DFT results

formula; symmetry; theory; result; measured
Ti2O(PO4)2; C2/m; Boltzmann equation in the hybrid HSE06; "HSE06 BTE fraction of phonon thermal conductivity arising from intermode tunneling at 300 K 12.57 %; lattice thermal conductivity anisotropy ratio κ_max/κ_min at 300 K (BTE, HSE06) 2.66; HSE06-BTE phonon thermal conductivity at 300 K, minimised over all directions 2.91 W m-1 K-1; average fractional linewidth Γ/ω at T = 300 K from the HSE06 phonon BTE 2.00 %; orientation-averaged phonon thermal conductivity at 300 K calculated with the HSE06 hybrid functional 4.81 W m-1 K-1"; -
B₂CaO₆Ti; #148; Boltzmann equation in the hybrid HSE06; "HSE06 BTE fraction of phonon thermal conductivity arising from intermode tunneling at 300 K 4.50 %; lattice thermal conductivity anisotropy ratio κ_max/κ_min at 300 K (BTE, HSE06) 1.71; HSE06-BTE phonon thermal conductivity at 300 K, minimised over all directions 5.80 W m-1 K-1; average fractional linewidth Γ/ω at T = 300 K from the HSE06 phonon BTE 1.55 %; orientation-averaged phonon thermal conductivity at 300 K calculated with the HSE06 hybrid functional 8.54 W m-1 K-1"; -
CrO₆SbTi; #102; Boltzmann equation in the hybrid HSE06; "HSE06 BTE fraction of phonon thermal conductivity arising from intermode tunneling at 300 K 2.34 %; HSE06 average phonon linewidth-to-frequency ratio at 300 K 1.1 %"; -
CeClO₄V; #12; Boltzmann equation in the hybrid HSE06; "HSE06 BTE fraction of phonon thermal conductivity arising from intermode tunneling at 300 K 14.76 %; lattice thermal conductivity anisotropy ratio κ_max/κ_min at 300 K (BTE, HSE06) 1.27; HSE06-BTE phonon thermal conductivity at 300 K, minimised over all directions 2.47 W m-1 K-1; average fractional linewidth Γ/ω at T = 300 K from the HSE06 phonon BTE 3.28 %; average lattice thermal conductivity at 300 K from the Boltzmann transport equation (HSE06) 2.80 W m-1 K-1; average lattice thermal conductivity at 300 K for a grain size of 50 nm (HSE06) 2.1 W m-1 K-1"; -
Ca₂In₂La₂N; #141; Boltzmann equation in the hybrid HSE06; "HSE06 BTE fraction of phonon thermal conductivity arising from intermode tunneling at 300 K 9.08 %; average fractional linewidth Γ/ω at T = 300 K from the HSE06 phonon BTE 2.02 %"; -
CuPt-ordered InGaP2; R3m; Boltzmann equation in the hybrid HSE06; "HSE06 BTE fraction of phonon thermal conductivity arising from intermode tunneling at 300 K 0.18 %; lattice thermal conductivity anisotropy ratio κ_max/κ_min at 300 K (BTE, HSE06) 1.07; HSE06-BTE phonon thermal conductivity at 300 K, minimised over all directions 47.66 W m-1 K-1; average fractional linewidth Γ/ω at T = 300 K from the HSE06 phonon BTE 0.45 %; average lattice thermal conductivity at 300 K from the Boltzmann transport equation (HSE06) 49.79 W m-1 K-1; average lattice thermal conductivity at 300 K for a grain size of 20 nm (HSE06) 5.16 W m-1 K-1"; -
O₄SnV; #65; Boltzmann equation in the hybrid HSE06; "HSE06 BTE fraction of phonon thermal conductivity arising from intermode tunneling at 300 K 2.35 %; average fractional linewidth Γ/ω at T = 300 K from the HSE06 phonon BTE 2.20 %"; -
scheelite-type LaNaO₈W₂; #82; Boltzmann equation in the hybrid HSE06; "HSE06 BTE fraction of phonon thermal conductivity arising from intermode tunneling at 300 K 19.80 %; lattice thermal conductivity anisotropy ratio κ_max/κ_min at 300 K (BTE, HSE06) 1.21; HSE06-BTE phonon thermal conductivity at 300 K, minimised over all directions 1.39 W m-1 K-1; average fractional linewidth Γ/ω at T = 300 K from the HSE06 phonon BTE 3.84 %; orientation-averaged phonon thermal conductivity at 300 K calculated with the HSE06 hybrid functional 1.59 W m-1 K-1"; -
LiNa₃O₅Te; #2; Boltzmann equation in the hybrid HSE06; "HSE06 BTE fraction of phonon thermal conductivity arising from intermode tunneling at 300 K 13.39 %; lattice thermal conductivity anisotropy ratio κ_max/κ_min at 300 K (BTE, HSE06) 1.49; phonon thermal conductivity κph at 300 K in the direction of poorest heat conduction, calculated with HSE06 2.26 W m-1 K-1; average fractional linewidth Γ/ω at T = 300 K from the HSE06 phonon BTE 3.13 %; average lattice thermal conductivity at 300 K from the Boltzmann transport equation (HSE06) 2.95 W m-1 K-1"; -
Al₄As₄SZn; #160; Boltzmann equation in the hybrid HSE06; "HSE06 BTE fraction of phonon thermal conductivity arising from intermode tunneling at 300 K 1.00 %; lattice thermal conductivity anisotropy ratio κ_max/κ_min at 300 K (BTE, HSE06) 1.19; HSE06-BTE phonon thermal conductivity at 300 K, minimised over all directions 18.13 W m-1 K-1; average fractional linewidth Γ/ω at T = 300 K from the HSE06 phonon BTE 0.80 %; orientation-averaged phonon thermal conductivity at 300 K calculated with the HSE06 hybrid functional 20.41 W m-1 K-1"; -
GaO₄V; #63; Boltzmann equation in the hybrid HSE06; "HSE06 BTE fraction of phonon thermal conductivity arising from intermode tunneling at 300 K 3.26 %; lattice thermal conductivity anisotropy ratio κ_max/κ_min at 300 K (BTE, HSE06) 1.53; HSE06-BTE phonon thermal conductivity at 300 K, minimised over all directions 9.06 W m-1 K-1; average fractional linewidth Γ/ω at T = 300 K from the HSE06 phonon BTE 1.87 %; orientation-averaged phonon thermal conductivity at 300 K calculated with the HSE06 hybrid functional 11.13 W m-1 K-1"; -
Lu₂O₂S; #164; Boltzmann equation in the hybrid HSE06; "HSE06 BTE fraction of phonon thermal conductivity arising from intermode tunneling at 300 K 1.00 %; lattice thermal conductivity anisotropy ratio κ_max/κ_min at 300 K (BTE, HSE06) 1.59; HSE06-BTE phonon thermal conductivity at 300 K, minimised over all directions 9.87 W m-1 K-1; average fractional linewidth Γ/ω at T = 300 K from the HSE06 phonon BTE 1.20 %; orientation-averaged phonon thermal conductivity at 300 K calculated with the HSE06 hybrid functional 13.7 W m-1 K-1"; -
Al₂Se₄Te; #87; Boltzmann equation in the hybrid HSE06; "HSE06 BTE fraction of phonon thermal conductivity arising from intermode tunneling at 300 K 2.96 %; lattice thermal conductivity anisotropy ratio κ_max/κ_min at 300 K (BTE, HSE06) 1.72; HSE06-BTE phonon thermal conductivity at 300 K, minimised over all directions 3.00 W m-1 K-1; average fractional linewidth Γ/ω at T = 300 K from the HSE06 phonon BTE 1.89 %; average lattice thermal conductivity at 300 K from the Boltzmann transport equation (HSE06) 3.71 W m-1 K-1; average lattice thermal conductivity at 300 K for a grain size of 20 nm (HSE06) 1.51 W m-1 K-1"; -
ordered HgSn₀.₅Si₀.₅P₂; #82; Boltzmann equation in the hybrid HSE06; "HSE06 BTE fraction of phonon thermal conductivity arising from intermode tunneling at 300 K 1.91 %; maximum-to-minimum directional phonon thermal conductivity ratio at 300 K from HSE06 1.08; phonon thermal conductivity κph at 300 K in the direction of poorest heat conduction, calculated with HSE06 2.52 W m-1 K-1; HSE06 average phonon linewidth-to-frequency ratio at 300 K 1.1 %; average lattice thermal conductivity at 300 K from the Boltzmann transport equation (HSE06) 2.66 W m-1 K-1"; -
Ba₃Lu₄O₉; #146; Boltzmann equation in the hybrid HSE06; "HSE06 BTE fraction of phonon thermal conductivity arising from intermode tunneling at 300 K 34.65 %; lattice thermal conductivity anisotropy ratio κ_max/κ_min at 300 K (BTE, HSE06) 1.16; HSE06-BTE phonon thermal conductivity at 300 K, minimised over all directions 1.41 W m-1 K-1; average fractional linewidth Γ/ω at T = 300 K from the HSE06 phonon BTE 6.86 %; orientation-averaged phonon thermal conductivity at 300 K calculated with the HSE06 hybrid functional 1.49 W m-1 K-1"; -
alpha-B₂O₃; #152; Boltzmann equation in the hybrid HSE06; "HSE06 BTE fraction of phonon thermal conductivity arising from intermode tunneling at 300 K 5.72 %; lattice thermal conductivity anisotropy ratio κ_max/κ_min at 300 K (BTE, HSE06) 2.44; HSE06-BTE phonon thermal conductivity at 300 K, minimised over all directions 3.57 W m-1 K-1; average fractional linewidth Γ/ω at T = 300 K from the HSE06 phonon BTE 1.51 %; orientation-averaged phonon thermal conductivity at 300 K calculated with the HSE06 hybrid functional 6.98 W m-1 K-1"; B2O3 (amorphous): thermal conductivity 0.52 W/(m K) (298 K, hot-wire)
Al₅BO₉; #36; Boltzmann equation in the hybrid HSE06; "HSE06 BTE fraction of phonon thermal conductivity arising from intermode tunneling at 300 K 7.56 %; lattice thermal conductivity anisotropy ratio κ_max/κ_min at 300 K (BTE, HSE06) 1.70; HSE06-BTE phonon thermal conductivity at 300 K, minimised over all directions 6.88 W m-1 K-1; average fractional linewidth Γ/ω at T = 300 K from the HSE06 phonon BTE 1.15 %; orientation-averaged phonon thermal conductivity at 300 K calculated with the HSE06 hybrid functional 9.4 W m-1 K-1"; thermal conductivity 4.96 W/(m K) (ceramic, 298 K, 99% dense)
NdO₆Sr₂Ta; #14; Boltzmann equation in the hybrid HSE06; "HSE06 BTE fraction of phonon thermal conductivity arising from intermode tunneling at 300 K 22.65 %; lattice thermal conductivity anisotropy ratio κ_max/κ_min at 300 K (BTE, HSE06) 1.19; HSE06-BTE phonon thermal conductivity at 300 K, minimised over all directions 2.11 W m-1 K-1; average fractional linewidth Γ/ω at T = 300 K from the HSE06 phonon BTE 4.08 %; orientation-averaged phonon thermal conductivity at 300 K calculated with the HSE06 hybrid functional 2.27 W m-1 K-1"; -
FeSi-type OsSi; -; Boltzmann equation in the hybrid HSE06; "HSE06 BTE fraction of phonon thermal conductivity arising from intermode tunneling at 300 K 0.32 %; lattice thermal conductivity anisotropy ratio κ_max/κ_min at 300 K (BTE, HSE06) 1.00; HSE06-BTE phonon thermal conductivity at 300 K, minimised over all directions 21.24 W m-1 K-1; HSE06 average phonon linewidth-to-frequency ratio at 300 K 0.5 %; average lattice thermal conductivity at 300 K from the Boltzmann transport equation (HSE06) 21.24 W m-1 K-1"; -
As₄BeCdGe₂; #121; Boltzmann equation in the hybrid HSE06; "HSE06 BTE fraction of phonon thermal conductivity arising from intermode tunneling at 300 K 0.42 %; average fractional linewidth Γ/ω at T = 300 K from the HSE06 phonon BTE 0.48 %"; -
EuMoO₄; #88; Boltzmann equation in the hybrid HSE06; "HSE06 BTE fraction of phonon thermal conductivity arising from intermode tunneling at 300 K 8.56 %; HSE06 average phonon linewidth-to-frequency ratio at 300 K 2.3 %"; -
CdGaSbS; R3m; Boltzmann equation in the hybrid HSE06; "HSE06 BTE fraction of phonon thermal conductivity arising from intermode tunneling at 300 K 0.50 %; lattice thermal conductivity anisotropy ratio κ_max/κ_min at 300 K (BTE, HSE06) 1.11; HSE06-BTE phonon thermal conductivity at 300 K, minimised over all directions 10.78 W m-1 K-1; average fractional linewidth Γ/ω at T = 300 K from the HSE06 phonon BTE 1.04 %; orientation-averaged phonon thermal conductivity at 300 K calculated with the HSE06 hybrid functional 11.56 W m-1 K-1"; -
SrCuF4; I4/mcm; Boltzmann equation in the hybrid HSE06; "HSE06 BTE fraction of phonon thermal conductivity arising from intermode tunneling at 300 K 10.00 %; HSE06 average phonon linewidth-to-frequency ratio at 300 K 3.7 %"; -
CdCu₂In₂Se₅; #8; Boltzmann equation in the hybrid HSE06; "HSE06 BTE fraction of phonon thermal conductivity arising from intermode tunneling at 300 K 3.20 %; lattice thermal conductivity anisotropy ratio κ_max/κ_min at 300 K (BTE, HSE06) 1.18; HSE06-BTE phonon thermal conductivity at 300 K, minimised over all directions 4.27 W m-1 K-1; average fractional linewidth Γ/ω at T = 300 K from the HSE06 phonon BTE 3.90 %; orientation-averaged phonon thermal conductivity at 300 K calculated with the HSE06 hybrid functional 4.55 W m-1 K-1"; -